HSE06 predicts that Ga6P3Sb2As (Cm) has an energy relative to the composition-weighted average of Ga2PAs and Ga2PSb in their Cm forms of 3.266 meV per atom.

LDA gives Ga6P3SbAs2 (Cm, no. 8) an energy relative to the composition-weighted average of Ga2PAs and Ga2PSb in their Cm forms of 12.52 meV per atom.